{"formula": "reaction Al(C2H5)2* + NiCl2* → Al(C2H5)2Cl* + NiCl* on the Al-terminated Ni2Al3(10-11) surface", "xc": "r²SCAN+rVV10//rev-vdW-DF2", "remark": "the same calculation in rev-vdW-DF2 missed its lab check; the saddle is only one stage's, and another may be higher; DFT didn't follow the whole path", "activation energy relative to the separately adsorbed reactants [eV]": 0.79}
{"formula": "wurtzite zinc monoxide", "case": "Co_Zn, μ_tot(q = +1) = 4 μB, μ_tot(q = 0) = 3 μB", "xc": "HISS", "remark": "such values missed their lab check", "Franck–Condon relaxation energy in charge state +1 after a vertical transition from charge state 0 [eV]": 1.00, "S (q = +1, from the q = 0 geometry)": 16, "effective vibrational quantum ħΩ at charge +1 along the generalized coordinate Q between charge states +1 and 0 [meV]": 63, "Franck–Condon relaxation energy in charge state 0 after a vertical transition from charge state +1 [eV]": 1.01, "S (q = 0, from the q = +1 geometry)": 17, "effective vibrational quantum ħΩ at charge 0 along the generalized coordinate Q between charge states +1 and 0 [meV]": 59}
{"formula": "ferroelectric strontium bismuth tantalum oxide", "case": "Mn_i", "xc": "r2SCAN", "remark": "a lower state may be missing", "unpaired-spin count for q = +1": 4, "Mn local moment for q = +6 (PAW sphere) [μ_B]": 1.22, "Mn local moment for q = +5 (PAW sphere) [μ_B]": 1.90, "Mn local moment for q = +4 (PAW sphere) [μ_B]": 2.67, "Mn local moment for q = +3 (PAW sphere) [μ_B]": 3.40, "Mn local moment for q = +2 (PAW sphere) [μ_B]": 3.07}
{"formula": "Ni(iPr-amd)2 adsorbed on Ni/Si-terminated NiSi(010) (axes b < a < c)", "case": "iPr-amd: N,N'-diisopropylacetamidinate", "xc": "rev-vdW-DF2", "remark": "this method missed its lab check on binding energies; the surface itself rearranges", "free energy of adsorption with harmonic vibrational contributions at 200 °C and 10 Pa [eV]": -1.90, "free energy of adsorption with harmonic vibrational contributions at 300 °C and 10 Pa [eV]": -1.53, "free energy of adsorption with harmonic vibrational contributions at 400 °C and 10 Pa [eV]": -1.17}
{"formula": "SiH2I2 surface species on the silicon termination of C54-TiSi2(111) with N(CH3)2 preadsorbed at an areal density of 3.7 nm⁻²", "case": "supercell area of 1.36 nm²", "xc": "rev-vdW-DF2", "remark": "this method missed its lab check on clean surfaces; it may split as it lands; a pose with a barely broken bond is lower; an adsorbed state may be short-lived; it binds differently on the clean surface", "adsorption energy relative to that on the clean surface (positive = destabilized) [eV]": 0.08}
{"formula": "ZrSiO4", "sg": "I41/amd", "case": "Be on Si's site", "xc": "HSE06", "dNN(Be–O) at q = +2 [Å]": 1.44, "Be off-site displacement, q = +2 [Å]": 0.43, "dNN(Be–O) at q = +1 [Å]": 1.47, "Be off-site displacement, q = +1 [Å]": 0.44, "dNN(Be–O) at q = 0 [Å]": 1.58, "Be off-site displacement, q = 0 [Å]": 0.19}
{"formula": "Si2H6 on an otherwise clean Cu(100) surface", "case": "undissociated, 0.99 molecules/nm²", "xc": "RPBE", "remark": "at best metastable, as a reacted form is lower in r2SCAN+rVV10", "shortest Si-Cu bond length between adsorbate and surface [Å]": 2.39}
{"formula": "Ir_Co defect at a site 4.0 Å under the (0001) surface of ferromagnetically ordered Co", "xc": "r²SCAN+rVV10 on rescaled rev-vdW-DF2 geometries", "remark": "the same calculation in rev-vdW-DF2 missed its lab check on pure metals", "E_sub (Ir from Ir(s), Co to FM Co(s)) [eV]": 0.02}
{"formula": "As_Si defect near the polar-face SiO2/4H-SiC interface", "case": "2.5 Å into the amorphous SiO2 from interface 2, the C face, (000-1), of 4H-SiC against SiO2, at a site bonded to 1 C + 3 O, Fermi level at the VBM of 4H-SiC, against grey As and Si", "xc": "HISS", "remark": "one site in one model; its depth differs with its charge; not checked against measurements", "formation energy (q = +1) [eV]": 3.68}
{"formula": "TiAl (titanium monoaluminide)", "sg": "#123", "case": "L1₀, uniaxial compressive stress along [100], all other stress components zero", "xc": "r2SCAN", "remark": "run without spin, though a magnetic state lies lower at the highest stress", "transverse strain along [010] at 12% compressive strain [%]": 4.6, "transverse strain along [010] at 14% compressive strain [%]": 5.5, "transverse strain along [010] at 16% compressive strain [%]": 6.6}
{"formula": "AlSc", "sg": "#221", "case": "freestanding 1.85-nm-thick (111)-oriented thin film, 19-layer slab, Al-terminated on both sides", "xc": "r2SCAN", "optimized spacing between layers 1 and 2, counted from the top surface [Å]": 0.768, "optimized spacing between layers 2 and 3, counted from the top surface [Å]": 0.910, "optimized spacing between layers 3 and 4, counted from the top surface [Å]": 1.110}
{"formula": "amorphous phase of In-Ga-Zn-O with 2:1:1 cation stoichiometry", "case": "O atom (neighbours Ga at 1.89 Å (which has 4 O), In at 2.14 Å (5 O), In at 2.15 Å (5 O); 2.33 Å from the defect) at an O vacancy with one H 3.7 Å away (charge -1; as H on metal; the missing O was bonded to 1 In, 1 Ga and 1 Zn; the metals nearest to the vacant site are In at 2.2 Å, In at 2.6 Å, Ga at 3.3 Å, Zn at 3.6 Å and Ga at 3.8 Å)", "xc": "r²SCAN ΔSCF", "remark": "not checked against measurements; a learned potential made the glass; it may ionize in a larger cell; metals trap two of the electrons, and in HSE06 such forms are almost never as stable as charge +1; includes a lasting rearrangement of the glass; without the cell's charged background, about 0.2 eV higher per unit of positive charge", "O 1s XPS binding energy shift vs. the mean over O atoms in the defect-free film [eV]": 0.26}
{"formula": "O loss from WOCl4* to give WCl4* and O* on the Si-terminated (112) facet of tetragonal-phase WSi2 already covered by 12.1 O adatoms per nm²", "case": "supercell area of 1.24 nm²", "xc": "harmonic transition-state theory on optB88-vdW//rev-vdW-DF2", "remark": "the same calculation in rev-vdW-DF2 missed its lab check on clean surfaces' barriers; the barrier may be far too high, as the path may not begin at the reactant's lowest pose; the surface itself rearranges; the layer rearranges into a higher form than its reference, and a lower one may exist; may include a further rebuilding of the surface; may be too fast, as any rise to the separated fragments isn't counted", "log10 of the probability of reaction per impinging gas molecule at 300 °C, provided the layer does not block it": -12.6}
{"formula": "amorphous oxide of In and Ga in the atomic ratio 1:2", "case": "O atom (bonded to 3 Ga; 2.69 Å from the defect) at interstitial H (charge -1; as H on metal; nearest metals Ga at 1.6 Å, Ga at 1.8 Å, Ga at 2.9 Å, Ga at 3.1 Å and In at 3.2 Å)", "xc": "LAK on r²SCAN geometries", "remark": "such values missed their lab check; a learned potential made the glass; usually not the lowest form at this charge; includes a lasting rearrangement of the glass", "¹⁷O C_Q [MHz]": 5.67}
{"formula": "zinc-blende gallium monoarsenide", "sg": "#216", "case": "V_Ga–Zn_Ga, μ_tot(q = -1) = 1 μB, μ_tot(q = -2) = 0 μB", "xc": "HISS + one-dimensional multiphonon theory with HSE06 coupling", "remark": "the same atoms are lower as another defect; the spin is unsure; the pair isn't bound at some charges; from an extrapolated curve; other routes probably dominate; such values missed their lab check badly, and real capture can be far faster", "direct MPE electron capture cross section at 300 K (initial charge -1) [cm²]": 7.2e-23}
{"formula": "4H-SiC(0001), with one OH on each top Si atom", "case": "ordered monolayer of the silanetriol C11H24O3Si (O-H* + R-Si(OH)3 → O-Si(OH)2R* + H2O, R = undec-10-enyl), areal density 4.88 nm⁻², 2-molecule supercell", "xc": "rev-vdW-DF2", "remark": "not checked against measurements; on the hexagonally stacked one of this polytype's two terraces; the silanes aren't cross-linked", "average reaction energy per adsorbate (uncoated surface and gas as reference, negative = favourable) [eV]": -0.66, "grafting energy per unit area from the vapour onto the ungrafted surface (negative = favourable) [eV/nm²]": -3.2}
{"formula": "Y-doped InGaZnO4 (R3m, 6.25% of Zn sites, 7.7×10²⁰ cm⁻³)", "case": "Ga/Zn layer-ordered crystal, periodic neutral dopants, pristine r2SCAN cell, no SOC", "xc": "LAK on r²SCAN geometries", "remark": "the same calculation in HSE06 missed its lab check", "theoretical bandgap shift of the undoped host with the same number of added electrons and a uniform compensating background [eV]": 0.010, "increase in the absorption threshold energy on adding the same number of electrons to the undoped host in jellium [eV]": 0.990, "electron optical mass in the jellium-doped pure host at equal carrier density [m_0]": 0.393, "unscreened plasma frequency of the undoped host with the same number of electrons in a jellium background [eV]": 1.64}
{"formula": "the third transition state in the aqueous cleavage of the Si-Si bond of SiH2-Si on an edge of a ten-atom cage cut from silicon and capped with H, as on a (100) face (a cluster model of silicon) by HF2⁻ with NH4⁺", "case": "3 further explicit waters, etchant at 1 mol/L, its parts already together, associative path; at this point: H transfer", "xc": "ωB97M-V/SMD//B3LYP-D4", "bond order (Wiberg) of the Si–Si linkage to the departing fragment": 0.05, "q_IAO(central Si) [e]": 0.89, "IAO atomic charge on the departing Si atom [e]": -0.18}
{"formula": "clean (10-10) surface of AlN", "case": "surface N atom (bonded to 3 Al, and to Si of the adsorbate; 0.2 Å above the adsorbate-free surface's top heavy atom; one of 2 alike) beside reacted Si2Cl6 (split into Cl4Si2 (on Al and N) and 2 × Cl (on Al)), coverage = 1.08/nm2", "xc": "r²SCAN+rVV10", "remark": "other products may be lower", "minimum bond distance r_min(N–Al) [Å]": 1.95, "maximum N–Al bond length [Å]": 1.99, "length of the N-Si bond to the adsorbed species [Å]": 1.72}
{"formula": "cobalt atom replacing molybdenum next to a missing tellurium atom in a free-standing 2H-MoTe2 monolayer", "xc": "r²SCAN+rVV10", "remark": "not checked against measurements", "binding energy (positive = bound) for neutral defects [eV]": 1.52}
{"formula": "ZnInGaO4 (IGZO)", "sg": "#160", "case": "Y_In, ordered approximant, 1×10²⁶ neutral defects/m³", "xc": "r²SCAN + T-matrix and Boltzmann transport", "remark": "this method missed its lab check; the real, disordered material conducts heat much less well", "mean phonon scattering rate at 2 THz due solely to defect-induced IFC changes [ns⁻¹]": 1.8}
{"formula": "rutile germanium(IV) oxide", "sg": "#136", "case": "Ti_i", "xc": "DD-RSH-CAM", "remark": "a lower state may be missing; a further charge may be stable; this method missed its lab check", "maximum stable charge state [e]": 4, "lower end of the stable charge-state range [e]": 0.00}
{"formula": "ordered Ga0.25Al0.75P", "sg": "#215", "case": "C_i, alloy with an ordered atomic arrangement", "xc": "r2SCAN", "remark": "the spin is unsure; a lower state may be missing", "C local moment for q = 0 (PAW sphere) [μ_B]": 0.43, "C local moment for q = -1 (PAW sphere) [μ_B]": 0.10}
{"formula": "bare TiO2 anatase (001)", "case": "etch step *Ti + *OH + HBr(g) → *Ti-Br + H2O(g) (HBr turning OH into H2O; once the site has reacted with 1 HBr), 1.28 nm² supercell", "xc": "r²SCAN+rVV10", "remark": "not checked against measurements; the surface is metastable, as it has a lower form", "net reaction energy including product desorption, relative to the separated reactants [eV]": -0.23}
{"formula": "amorphous In-Zn oxide (In:Zn = 1:2)", "case": "Zn atom (bonded to 4 O; 3.43 Å from the defect) at an O vacancy holding one H (charge -1; as H on metal; the missing O was bonded to 3 In and 1 Zn; nearest metals In at 2.2 Å, In at 2.2 Å, Zn at 2.3 Å, In at 2.3 Å and In at 3.1 Å)", "xc": "r2SCAN", "remark": "such values missed their lab check; a learned potential made the glass; it may ionize in a larger cell; metals trap two of the electrons, and in HSE06 such forms are almost never as stable as charge +1", "electric quadrupole interaction constant C_Q(⁶⁷Zn) [MHz]": -25.8, "asymmetry parameter η of the electric field gradient tensor": 0.63}
{"formula": "gaseous Y(NMe2)2(OH)", "case": "name: bis(dimethylamido)(hydroxo)yttrium", "xc": "CCSD(T)//ωB97X-D3(BJ)", "remark": "not checked against measurements", "first vertical ionization energy [eV]": 7.60, "adiabatic ionisation potential (AIP) [eV]": 7.02, "vertical electron affinity EA_v [eV]": 0.18, "electron affinity E(optimized neutral) − E(optimized anion) [eV]": 0.46, "vertical detachment energy (VDE) of the anion [eV]": 0.66}
{"formula": "HCN adsorbed on (110)-oriented, Al/Ir-terminated IrAl after predeposition of 15.6 Al atoms per nm²", "case": "supercell area of 1.02 nm²", "xc": "RPBE//rev-vdW-DF2", "remark": "the same calculation in rev-vdW-DF2 missed its lab check on clean surfaces", "energy of adsorption (negative = exothermic) [eV]": -0.71, "adsorption energy relative to that on the clean surface (positive = destabilized) [eV]": -0.21}
{"formula": "polar o-HfO2 with 6.25% of the cations replaced by Mg and 3.12% of the O sites left vacant as compensation", "case": "(111) thin film, in-plane biaxial strain -2%, one Hf30Mg2O62 quasirandom supercell, homogeneous ferroelectric switching along the polar/spacer layer-exchange path", "xc": "HSE06 on r²SCAN+rVV10 geometries", "remark": "not checked against measurements", "switching barrier Eb [meV per formula unit]": 52.2}
{"formula": "bixbyite diindium trioxide", "case": "F_i–Zr_In, charge +1, spin 1/2, on the In site with 6 O at a mean 2.19 Å, about C1 symmetry, nucleus: O with 4 In at 2.13 to 2.23 Å, 2.62 Å from the atom with the most spin", "xc": "HSE06", "remark": "a lower, rearranged state exists", "Fermi contact hyperfine coupling a_iso of ¹⁷O [MHz]": -12.1, "¹⁷O anisotropic hfi parameter (A∥ − a)/2 [MHz]": -12.7, "¹⁷O nuclear quadrupole coupling e²Qq/h [MHz]": -1.11, "ηQ": 0.77, "integrated spin magnetization in the atom's Voronoi volume [electrons]": 0.071, "s contribution to the site's PAW-sphere spin magnetisation [electrons]": 0.002}
{"formula": "amorphous oxide of Ga and Zn in the atomic ratio 1:1", "case": "O atom (bonded to 2 Ga and 1 Zn; 3.75 Å from the defect) at an O vacancy holding one H (charge +1; as H on metal; the missing O was bonded to 2 Ga and 1 Zn; nearest metals Ga at 1.8 Å, Ga at 1.9 Å, Zn at 2.6 Å, Zn at 2.9 Å and Ga at 3.3 Å)", "xc": "r2SCAN", "remark": "not checked against measurements; a learned potential made the glass; without the cell's charged background, about 0.2 eV higher per unit of positive charge; with the core hole its sign may differ", "initial-state O 1s binding energy relative to the average for oxygen in the defect-free film [eV]": -0.26, "initial-state O 1s core-level binding energy shift relative to the same atom in the defect-free structure [eV]": -0.11}
{"formula": "a-Ru30Al45C25", "case": "quenched from the melt, no thermal motion", "xc": "r²SCAN + Kubo-Greenwood on PBEsol geometries", "remark": "this method missed its lab check on glasses; the true value may be far higher, owing to localization; some light atoms bonded to each other; not fully relaxed; a learned potential made the glass", "electrical resistivity in the T → 0 limit [micro-ohm cm]": 401}
{"formula": "the reaction SiH3Cl* → SiH3* + Cl* on Si-terminated TaSi2(10-12) precovered with 9.2 Cl per nm²", "case": "1.53 nm² cell", "xc": "harmonic transition-state theory on rev-vdW-DF2", "remark": "this method missed its lab check on clean surfaces' barriers; the surface itself rearranges; the layer rearranges into a lower form than its reference; the layer has a lower arrangement that the search missed; the barrier may be too high, as the path starts above the reactants' lowest state; counts from the reactant's rearranged layer; the top may be too high, as its layer is in a higher form than the reactant's; may include a further rebuilding of the surface; the layer is metastable", "log10(kf/s⁻¹) at 200 °C": -19.8, "log10(kf/s⁻¹) at 300 °C": -14.5, "log10(kf/s⁻¹) at 400 °C": -10.8}